Calculated properties

r2SCAN with HSE06 band edges predicts that Mo on Al's site in GaAl3P4 in P-43m (an ordered alloy, in the growth that favours it most, with chemical potentials relative to the elements of -1.16 eV for Mo and -1.24 eV for Al) (remark: an unsure finite-size correction; not checked against measurements) has a formation energy at the VBM for charge state +3 of 2.16 eV. r2SCAN+rVV10 predicts that perovskite BaZrO3 with 6 Ca for Ba in 8 formula units (one quasi-random cell, stress-free, space group P42mc) (remark: not checked against measurements) has a CN_eff(Ba) of 9.6, a maximum displacement of barium atoms from their ideal sites of 0.09 Å, a mean Zr–X distance (X = bonded atom) of 2.097 Å, a shortest bond distance involving zirconium of 2.059 Å, a CN_eff(Zr) of 5.9 and a maximum displacement of zirconium atoms from their ideal sites of 0.12 Å. r2SCAN+rVV10 predicts that an O atom (in C5O5W; bonded to C, and to 2 W of the surface) of the adsorbed product of the step W(CO)6 → W(CO)5* + CO* on uncovered (110) face of tungsten (coverage 0.88 × 10¹⁴ cm⁻²) (remark: the product may have lower forms) has a length of the O–C bond of 1.39 Å, a shortest O–W bond length to the surface of 2.11 Å, a longest O–W bond length to the surface of 2.26 Å and a height above the topmost non-hydrogen atom of the adsorbate-free surface of 1.7 Å. a collision-limit estimate on r2SCAN-D4//PBE0-D3(BJ) with Lindemann falloff predicts that the gas-phase reaction AlH(CH3)Br → AlHBr + CH3 (remark: not checked against measurements) has a log k upper limit (base 10, k in s⁻¹) at 300 °C and 100 Pa N2 of -12.1. r2SCAN+rVV10 predicts that CF3C2H4SH adsorbed on clean (110) facet of Mo (1.12 nm² supercell) has a molecular adsorption energy (negative if bound) of -1.91 eV. ωB97M(2)//PBE0-D3(BJ) gives the gas-phase reaction MoCl5(thf) → MoCl5 + THF (thf: tetrahydrofuran) (remark: this method missed its lab check) a bond dissociation enthalpy at 298 K of 88.8 kJ/mol. DLPNO-CCSD(T)/CBS//B3LYP-D4 plus ωB97M-V/SMD solvation with no outer waters and a literature proton hydration energy predicts that the dissociation of aqueous NH3OH⁺ into H⁺ and NH2OH (ligand, in any protonation state: hydroxylamine) (remark: the same calculation in ωB97M-V/SMD missed its lab check; the method's mean absolute error on like measurements is 3.2 log units) has an acidity constant pK_a at 25 °C of 1.6. r2SCAN+rVV10 gives P42/nmc tetragonal Hf0.5Zr0.5O2, Al on 6.25% of cation sites, compensating O vacancies on 1.56% of O sites (εxx = εyy = 0% referred to the polar phase's (001) plane, this phase's own lowest-energy orientation, one SQS realization, Hf15Zr15Al2O63) (remark: not checked against measurements; the tetragonal cell is distorted, and is tetragonal only on average; the atoms moved further after the cell was relaxed, which leaves some stress) an average high-frequency dielectric constant ε∞ of 4.77.